Calculated properties

## SrIr2 (Fd-3m)
SCAN results
near-Fermi-level density of states (DOS, window half-width ≈ 0.2 eV): 1.020 states/eV per atom